Calculated properties

| Formula | Symmetry | System | Functional | Remark | Result |
|---|---|---|---|---|---|
| Al2MgTeSe3(11-1) surface | Cm | against: water | band alignment (HSE06, as a correction to r2SCAN+rVV10) | about 0.9 eV more on a face of like energy | HSE06 driving force for photocatalytic H₂ evolution at pH 7 0.09 eV |
| MgCd2ZnGe4N8 | Pc | (010) surface | band alignment (HSE06, as a correction to r2SCAN+rVV10) | - | HSE06 driving force for photocatalytic H₂ evolution at pH 7 0.78 eV; E(O₂/H₂O) − E_V (HSE06, pH 7) 1.08 eV; HSE06 limiting driving force for water splitting at pH 7 on the most stable surface 0.78 eV |
| ZnBeAsI(010) surface | Pna21 | - | band alignment (HSE06, as a correction to r2SCAN+rVV10) | about 0.3 eV more on a face of like energy; a learned potential puts a cut that couldn't be used 0.06 J/m² lower | HSE06 driving force for photocatalytic H₂ evolution at pH 7 1.01 eV |
| Pb2TeO5(001) surface | C2/c | against: water | band alignment (HSE06, as a correction to r2SCAN+rVV10) | - | HSE06 driving force for photocatalytic H₂ evolution at pH 7 1.28 eV; E(O₂/H₂O) − E_V (HSE06, pH 7) 0.84 eV; lower of the HSE06 driving forces for hydrogen and oxygen evolution at pH 7 0.84 eV |
| In2YLi3S6(131) surface | C2/m | against: water | band alignment (HSE06, as a correction to r2SCAN+rVV10) | about 1.0 eV more on a face of like energy | HSE06 driving force for photocatalytic H₂ evolution at pH 7 0.90 eV |
| Mg4CdS5 | I4/m | (310) surface, atoms: as cut, against: water | band alignment (HSE06, as a correction to r2SCAN+rVV10) | - | HSE06 driving force for photocatalytic H₂ evolution at pH 7 1.93 eV; E(O₂/H₂O) − E_V (HSE06, pH 7) -0.07 eV; lower of the HSE06 driving forces for hydrogen and oxygen evolution at pH 7 -0.07 eV |
| Sb3AsO6(010) surface | P-1 | against: water | band alignment (HSE06, as a correction to r2SCAN+rVV10) | - | HSE06 driving force for photocatalytic H₂ evolution at pH 7 0.97 eV; E(O₂/H₂O) − E_V (HSE06, pH 7) 1.00 eV; lower of the HSE06 driving forces for hydrogen and oxygen evolution at pH 7 0.97 eV |
| Mo2WSe2S12(0001) surface | P312 | against: water | band alignment (HSE06, as a correction to r2SCAN+rVV10) | - | HSE06 driving force for photocatalytic H₂ evolution at pH 7 0.20 eV; E(O₂/H₂O) − E_V (HSE06, pH 7) 0.87 eV; HSE06 limiting driving force for water splitting at pH 7 on the most stable surface 0.20 eV |
| WSiS4(010) surface | Pca21 | against: water | band alignment (HSE06, as a correction to r2SCAN+rVV10) | - | HSE06 driving force for photocatalytic H₂ evolution at pH 7 0.45 eV; E(O₂/H₂O) − E_V (HSE06, pH 7) 0.77 eV; HSE06 limiting driving force for water splitting at pH 7 on the most stable surface 0.45 eV |
| GeSi17C18(010) surface | Pm | - | band alignment (HSE06, as a correction to r2SCAN+rVV10) | - | HSE06 driving force for photocatalytic H₂ evolution at pH 7 0.88 eV; E(O₂/H₂O) − E_V (HSE06, pH 7) 0.99 eV; HSE06 limiting driving force for water splitting at pH 7 on the most stable surface 0.88 eV |
| In2BaSiS6(11-20) surface | P31 | against: water | band alignment (HSE06, as a correction to r2SCAN+rVV10) | from the mean of two faces 0.3 eV apart | HSE06 driving force for photocatalytic H₂ evolution at pH 7 0.89 eV; E(O₂/H₂O) − E_V (HSE06, pH 7) 1.23 eV; HSE06 limiting driving force for water splitting at pH 7 on the most stable surface 0.89 eV |
| GaAc4N5(100) surface | Cmc21 | against: water | band alignment (HSE06, as a correction to r2SCAN+rVV10) | about 0.8 eV less on a face of like energy | HSE06 driving force for photocatalytic H₂ evolution at pH 7 2.89 eV |
| ZnSrBaTeO6(101) surface | P4/nmm | - | band alignment (HSE06, as a correction to r2SCAN+rVV10) | about 1.6 eV less on a face of like energy | HSE06 driving force for photocatalytic H₂ evolution at pH 7 1.10 eV |
| Ti2Pb3O7(100) surface | Cmc21 | atoms: as cut, against: water | band alignment (HSE06, as a correction to r2SCAN+rVV10) | - | HSE06 driving force for photocatalytic H₂ evolution at pH 7 2.29 eV; E(O₂/H₂O) − E_V (HSE06, pH 7) -0.09 eV; lower of the HSE06 driving forces for hydrogen and oxygen evolution at pH 7 -0.09 eV |
| W7S30 | P1 | (001) surface | band alignment (HSE06, as a correction to r2SCAN+rVV10) | - | HSE06 driving force for photocatalytic H₂ evolution at pH 7 0.56 eV; E(O₂/H₂O) − E_V (HSE06, pH 7) 0.61 eV; HSE06 limiting driving force for water splitting at pH 7 on the most stable surface 0.56 eV |
| 6H-SiC | P63mc | (11-20) surface | band alignment (HSE06, as a correction to r2SCAN+rVV10) | - | HSE06 driving force for photocatalytic H₂ evolution at pH 7 0.45 eV; E(O₂/H₂O) − E_V (HSE06, pH 7) 1.23 eV; HSE06 limiting driving force for water splitting at pH 7 on the most stable surface 0.45 eV |
| Mg3ZnTe4 | I-42m | (110) surface, against: water | band alignment (HSE06, as a correction to r2SCAN+rVV10) | - | HSE06 driving force for photocatalytic H₂ evolution at pH 7 0.81 eV; E(O₂/H₂O) − E_V (HSE06, pH 7) 0.94 eV; HSE06 limiting driving force for water splitting at pH 7 on the most stable surface 0.81 eV |
| CdCu2GeTe3Se(001) surface | Cm | - | band alignment (HSE06, as a correction to r2SCAN+rVV10) | - | HSE06 driving force for photocatalytic H₂ evolution at pH 7 -0.13 eV; E(O₂/H₂O) − E_V (HSE06, pH 7) -0.32 eV; HSE06 limiting driving force for water splitting at pH 7 on the most stable surface -0.32 eV |
| WBS4 | P21 | (001) surface, against: water | band alignment (HSE06, as a correction to r2SCAN+rVV10) | - | HSE06 driving force for photocatalytic H₂ evolution at pH 7 0.60 eV; E(O₂/H₂O) − E_V (HSE06, pH 7) 0.62 eV; HSE06 limiting driving force for water splitting at pH 7 on the most stable surface 0.60 eV |
| LiMgBeAlTe4 | I-4 | (110) surface, against: water | band alignment (HSE06, as a correction to r2SCAN+rVV10) | from the mean of two faces 0.3 eV apart; about 0.5 eV more on a face of like energy | HSE06 driving force for photocatalytic H₂ evolution at pH 7 0.98 eV |
| CuAlSeS | I212121 | (011) surface, against: water | band alignment (HSE06, as a correction to r2SCAN+rVV10) | from the mean of two faces 0.5 eV apart | HSE06 driving force for photocatalytic H₂ evolution at pH 7 0.52 eV; E(O₂/H₂O) − E_V (HSE06, pH 7) 0.91 eV; HSE06 limiting driving force for water splitting at pH 7 on the most stable surface 0.52 eV |
| TiZnSr2Ba2Sb2O12(11-26) surface | R-3 | against: water | band alignment (HSE06, as a correction to r2SCAN+rVV10) | about 1.1 eV more on a face of like energy | HSE06 driving force for photocatalytic H₂ evolution at pH 7 1.28 eV |
| RaTe | Fm-3m | (100) surface, against: water | band alignment (HSE06, as a correction to r2SCAN+rVV10) | - | HSE06 driving force for photocatalytic H₂ evolution at pH 7 1.82 eV; E(O₂/H₂O) − E_V (HSE06, pH 7) -0.49 eV; lower of the HSE06 driving forces for hydrogen and oxygen evolution at pH 7 -0.49 eV |
| tetragonal NbKO3(100) surface | - | against: water | band alignment (HSE06, as a correction to r2SCAN+rVV10) | about 1.8 eV less on a face of like energy; a learned potential puts a cut that couldn't be used 0.21 J/m² lower | HSE06 driving force for photocatalytic H₂ evolution at pH 7 1.31 eV |
| red ZnP2(001) surface | - | - | band alignment (HSE06, as a correction to r2SCAN+rVV10) | - | HSE06 driving force for photocatalytic H₂ evolution at pH 7 0.83 eV; E(O₂/H₂O) − E_V (HSE06, pH 7) 0.07 eV; HSE06 limiting driving force for water splitting at pH 7 on the most stable surface 0.07 eV |
| AlMg2CuSe4(110) surface | Pmn21 | atoms: as cut, against: water | band alignment (HSE06, as a correction to r2SCAN+rVV10) | - | HSE06 driving force for photocatalytic H₂ evolution at pH 7 1.47 eV; E(O₂/H₂O) − E_V (HSE06, pH 7) 0.14 eV; lower of the HSE06 driving forces for hydrogen and oxygen evolution at pH 7 0.14 eV |
| InCd5LiS7(001) surface | Pm | against: water | band alignment (HSE06, as a correction to r2SCAN+rVV10) | from the mean of two unlike faces | HSE06 driving force for photocatalytic H₂ evolution at pH 7 -1.01 eV; E(O₂/H₂O) − E_V (HSE06, pH 7) 1.99 eV; lower of the HSE06 driving forces for hydrogen and oxygen evolution at pH 7 -1.01 eV |
| T2-Al2MgC2(11-20) surface | - | against: water | band alignment (HSE06, as a correction to r2SCAN+rVV10) | - | HSE06 driving force for photocatalytic H₂ evolution at pH 7 1.62 eV; E(O₂/H₂O) − E_V (HSE06, pH 7) -0.33 eV; lower of the HSE06 driving forces for hydrogen and oxygen evolution at pH 7 -0.33 eV |
| foordite (Nb2SnO6) | - | (100)-oriented surface, against: water | band alignment (HSE06, as a correction to r2SCAN+rVV10) | - | HSE06 driving force for photocatalytic H₂ evolution at pH 7 1.00 eV; E(O₂/H₂O) − E_V (HSE06, pH 7) 0.22 eV; HSE06 limiting driving force for water splitting at pH 7 on the most stable surface 0.22 eV |
| NbTlO3(100) surface | P21/c | against: water | band alignment (HSE06, as a correction to r2SCAN+rVV10) | - | HSE06 driving force for photocatalytic H₂ evolution at pH 7 1.92 eV; E(O₂/H₂O) − E_V (HSE06, pH 7) 0.08 eV; HSE06 limiting driving force for water splitting at pH 7 on the most stable surface 0.08 eV |
| InKS2(110) surface | I4/mcm | against: water | band alignment (HSE06, as a correction to r2SCAN+rVV10) | about 2.7 eV less on a face of like energy | HSE06 driving force for photocatalytic H₂ evolution at pH 7 3.20 eV |